First-principles data

Task: estimate the PBEsol result for BaIn2Al2 (Imm2).
Answer: longest distance from Al to its first shell of neighbours 2.872 Å

Q: What does rev-vdW-DF2 give for Al3B5N8 (Pmm2) (at 3 GPa)?
A: The longest distance from Al to its first shell of neighbours is 1.874 Å and the change in volume is -6.584 %.

Q: What does PBEsol give for ordered Al0.5In1.5NAs (Pm) (uniaxial [100] strain of -0.75%)?
A: The longest distance from Al to its first shell of neighbours is 2.022 Å and the mean transverse strain is 0.257 %.

Task: estimate the PBE result for AlGaInN3 (Cm) (uniaxial [100] strain of +1.2%).
Answer: longest distance from Al to its first shell of neighbours 1.952 Å and mean transverse strain -0.328 %

Task: estimate the r2SCAN result for AlB3P2Sb2 (Amm2).
Answer: longest distance from Al to its first shell of neighbours 2.515 Å

Q: What does PBEsol give for Al2GaSb3 (Imm2)?
A: The longest distance from Al to its first shell of neighbours is 2.671 Å.

Task: estimate the PBEsol result for AlO3Sc (Cm) (biaxially strained by -0.75% in the (100) plane).
Answer: longest distance from Al to its first shell of neighbours 2.122 Å and strain normal to the (100) plane 0.839 %

Q: What does PBE give for Al2NiPt (Pmn2_1) (uniaxial [010] strain of -4.5%)?
A: The longest distance from Al to its first shell of neighbours is 2.851 Å and the mean transverse strain is 1.145 %.

Task: estimate the r2SCAN result for Al2O5Zr (Cmcm) (biaxially strained by +1% in the (001) plane).
Answer: longest distance from Al to its first shell of neighbours 2.211 Å and strain normal to the (001) plane -1.078 %

Task: estimate the PBE result for AlAs2In2P (Cm) (at 2 GPa).
Answer: longest distance from Al to its first shell of neighbours 2.481 Å and change in volume -3.144 %

Task: estimate the PBEsol result for AlGa3N3P (Cm) (uniaxial [001] strain of -2%).
Answer: longest distance from Al to its first shell of neighbours 1.937 Å and mean transverse strain 0.466 %

Q: What does PBEsol give for InAlSb2 (Cm) (+1.5% biaxial strain in the (010) plane)?
A: The longest distance from Al to its first shell of neighbours is 2.725 Å and the strain normal to the (010) plane is -0.977 %.

Task: estimate the PBE result for Al4B3P7 (Cm) (-0.5% biaxial strain in the (001) plane).
Answer: longest distance from Al to its first shell of neighbours 2.405 Å and strain normal to the (001) plane 0.243 %

Task: estimate the PBE result for Al3O6Sc (Cm) (biaxially strained by -0.5% in the (100) plane).
Answer: longest distance from Al to its first shell of neighbours 2.139 Å and strain normal to the (100) plane 0.399 %

Task: estimate the PBEsol result for Al2GaIn2N8Y3 (Cm) (uniaxial [100] strain of -2.4%).
Answer: longest distance from Al to its first shell of neighbours 2.198 Å and mean transverse strain 0.419 %

Task: estimate the PBE+D3(BJ) result for AlB3N4 (Pmm2) (at 4 GPa).
Answer: longest distance from Al to its first shell of neighbours 1.693 Å and change in volume -8.434 %

Q: What does LDA give for Al6As3PSb2 (Pmm2)?
A: The longest distance from Al to its first shell of neighbours is 2.606 Å.

Task: estimate the PBEsol result for AlGaO3 (Pmn2_1) (biaxially strained by -0.5% in the (001) plane).
Answer: longest distance from Al to its first shell of neighbours 1.805 Å and strain normal to the (001) plane -0.065 %

Q: What does PBE give for W3Al (Immm) (+2.4% uniaxial strain along [001])?
A: The longest distance from Al to its first shell of neighbours is 3.166 Å and the mean transverse strain is -0.726 %.

Q: What does PBEsol give for Al5InSb6 (C222) (uniaxial [100] strain of +1.2%)?
A: The longest distance from Al to its first shell of neighbours is 2.689 Å and the mean transverse strain is -0.394 %.

Task: estimate the r2SCAN result for ordered In0.5Ga0.25Al0.25N (Pm) (uniaxial [010] strain of -1%).
Answer: longest distance from Al to its first shell of neighbours 1.974 Å and mean transverse strain 0.266 %

Q: What does rev-vdW-DF2 give for AlB2N3 (Amm2) (at 1 GPa)?
A: The longest distance from Al to its first shell of neighbours is 1.809 Å and the change in volume is -2.529 %.

Q: What does PBE give for Al13Os4 (C2/m) (uniaxial [100] strain of +0.75%)?
A: The longest distance from Al to its first shell of neighbours is 3.350 Å and the mean transverse strain is -0.176 %.

Task: estimate the r2SCAN result for Al8Cu2PtRu (C222) (biaxially strained by -0.75% in the (001) plane).
Answer: longest distance from Al to its first shell of neighbours 3.274 Å and strain normal to the (001) plane 0.725 %

Q: What does PBEsol give for NiCu3Al4 (Pmmm) (+3.6% uniaxial strain along [100])?
A: The longest distance from Al to its first shell of neighbours is 2.997 Å and the mean transverse strain is -1.634 %.

Q: What does r2SCAN give for CuAl7 (C2/m) (-2.4% biaxial strain in the (001) plane)?
A: The longest distance from Al to its first shell of neighbours is 2.846 Å and the strain normal to the (001) plane is 2.273 %.

Q: What does r2SCAN give for Al2GaN4Y (C2/m) (uniaxial [100] strain of +0.5%)?
A: The longest distance from Al to its first shell of neighbours is 2.238 Å and the mean transverse strain is -0.109 %.

Task: estimate the PBEsol result for ordered MgIn0.5Al1.5O4 (Cm) (biaxially strained by -2.4% in the (100) plane).
Answer: longest distance from Al to its first shell of neighbours 2.011 Å and strain normal to the (100) plane 1.883 %

Q: What does r2SCAN give for Al2CoNi (P2_1) (uniaxial [100] strain of -3%)?
A: The longest distance from Al to its first shell of neighbours is 2.872 Å and the mean transverse strain is 0.856 %.

Task: estimate the r2SCAN result for V12AlSn3 (Pmmm) (+0.75% biaxial strain in the (100) plane).
Answer: longest distance from Al to its first shell of neighbours 2.725 Å and strain normal to the (100) plane -0.938 %

Task: estimate the PBE result for Al2CoLa (Cmmm) (biaxially strained by +1% in the (001) plane).
Answer: longest distance from Al to its first shell of neighbours 2.673 Å and strain normal to the (001) plane -1.464 %

Q: What does PBEsol give for AlB3Cr (Cm) (biaxially strained by -3% in the (001) plane)?
A: The longest distance from Al to its first shell of neighbours is 2.509 Å and the strain normal to the (001) plane is 1.164 %.